Calculated properties

According to r2SCAN meta-GGA, Sn2Hg3Ag4Se9 [P1] has a r2SCAN electronic dielectric constant of 9.53.

According to r2SCAN meta-GGA, Mn3Cu3Li4Sb2O16 [Cm] has a volume of 10.1 Å³ per atom.

According to r2SCAN meta-GGA, Hf3CAs [Cmcm] has a calculated energy band gap of 0.00 eV.

At the r2SCAN meta-GGA level, Zr2PtSi2 [Immm] shows a volume of 16.9 Å³ per atom.

According to r²SCAN, against HSE06's band edges, a Ni interstitial defect in t-ZrO2 has a donor ionization energy of 1.40 eV and an ionisation energy of the defect's deepest level with respect to the closer band edge of 2.24 eV.

According to r2SCAN meta-GGA, Bi3Nb12WO36 [P1] has a calculated energy band gap of 0.63 eV.

According to r2SCAN meta-GGA, MgBe2Se3 [Cmc21] has a ΔHf of -1.08 eV per atom.

At the r²SCAN+rVV10 level, the (011) surface of YScAl [Cmcm] shows a WF of 3.24 eV.

According to RPBE, the (0001) AlNb4C2 surface [P6_3/mmc] (slab: large) has a hydrogen adsorption energy calculated with the RPBE functional of -1.14 eV, a DFT-RPBE OH adsorption energy of -1.722 eV and a H adsorption energy minus OH adsorption energy (RPBE) of 0.58 eV.

At the r2SCAN meta-GGA level, Al17Cr36C18 [P-6m2] (no spin) shows a ΔHf of -0.04 eV per atom.

According to HSE06 hybrid DFT, GaN3H9F3 [P2_1/c] has a calculated min. direct gap of 7.06 eV.

At the HSE06 hybrid DFT level, BiGa(BO3)2 [C2] shows a calculated min. direct gap of 5.88 eV, a calculated band-gap energy (incl. SOC) of 5.23 eV, a ρ_calc of 4.51 g/cm^3 and a formation energy with respect to competing phases of 2 meV per atom.

At the r²SCAN+rVV10 level, a neutral S vacancy in BaAg2S2 [P-3m1] shows a change in total supercell magnetisation on introducing a vacancy of 0.00 Bohr magnetons.

According to r²SCAN+rVV10, NaHoTe2 [R-3m] (elements: metals) has a lowest formation energy of an AB + BA antisite defect pair of 1.11 eV.

According to DD-RSH-CAM with spin-orbit coupling, Ca2Ge3O8 [C2/m] has a calculated lowest direct band-to-band transition energy minus band gap in DD-RSH-CAM of 0.31 eV.

According to r2SCAN meta-GGA, the (131) Ni2LaSi surface [Cmcm] has a r²SCAN adsorption energy E_ads of molecularly adsorbed H2O of -0.85 eV.

According to Boltzmann equation in r²SCAN+rVV10, Sn2InNa [P2_12_12_1] (temperature: 300) has a mean κ_lat at T = 300 K obtained by solving the phonon Boltzmann equation with r2SCAN force constants of 0.89 W/m·K, a lowest directional κL at 300 K (r2SCAN, phonon BTE) of 0.78 W/m·K, a r2SCAN Boltzmann-transport lattice thermal conductivity anisotropy (highest/lowest direction) at 300 K of 1.38, a r2SCAN BTE mode-averaged phonon linewidth normalized by frequency at 300 K of 3.93 % and a fraction of the phonon thermal conductivity carried by interband tunneling at 300 K (r2SCAN BTE) of 15.05 %.

According to r²SCAN+U ΔSCF, scaled to measurement, barium chlorapatite (Ba5P3O12Cl) has an estimated energy of the first Ce³⁺ 4f–5d absorption band of 3.78 eV.

At the HSE06 hybrid DFT level, Ga2Ge2O7 [C2/c] shows a net magnetization of 0.00 μ_B/atom.

At the r2SCAN meta-GGA level, W31Ta [Fm-3m] shows a ρ_calc of 19.13 g/cm^3, a formation energy with respect to competing phases of -3 meV per atom, a cohesive energy per atom of 7.98 eV per atom and a density of states at the Fermi level of 0.32 per eV per atom.

At the r2SCAN meta-GGA level, the (001) MgCu2GeSe4 surface [I-42m] shows an IP of 5.01 eV.

At the r2SCAN meta-GGA level, Ca7ZnZr12O32 [Cm] shows a ΔHf of -3.48 eV per atom.

According to G0W0 with the Bethe-Salpeter equation (from r²SCAN), Mg3TeO6 [R3] has a G0W0-BSE energy of the first direct exciton of 5.51 eV and a calculated exciton binding energy included in the optical gap of 0.95 eV.

According to r2SCAN meta-GGA, the (10-1) Sc6CN2 surface [C2/m] has a WF of 3.39 eV.

According to r²SCAN+rVV10, ordered Cs0.75Na0.25Te [Immm] has a ρ_calc of 4.03 g/cm^3, a formation energy with respect to competing phases of 77 meV per atom and a cohesive energy per atom of 2.66 eV per atom.

At the r²SCAN+rVV10 level, the (110) SnSi2O6 surface [C2/c] (remark: about 1.2 eV more on a face of like energy) shows an E_vac − E_CBM (semilocal DFT) of 3.65 eV and a semi-local DFT ionization potential (IP) of 7.76 eV.

At the r2SCAN meta-GGA level, AuPO4 [C2/c] shows a ΔHf of -1.43 eV per atom.

According to r²SCAN+rVV10, a neutral Bi vacancy defect in BiGeTe3 [R-3] (Bi-rich) has an energy of formation of 2.12 eV.

At the r2SCAN meta-GGA level, Co24U16Si7 [P-3m1] (no spin) shows a volume of 13.9 Å³ per atom.

According to r2SCAN meta-GGA, the (105) Ga4Pd4La3 surface [Immm] has a surface energy per unit area of 1.06 J/m^2.

According to r2SCAN meta-GGA, the (10-1) Ta5ZrC6 surface [C2/m] has a WF of 3.42 eV.

At the r²SCANh level, Bi7AlTi16O44 [P1] shows a ΔHf of -2.81 eV per atom.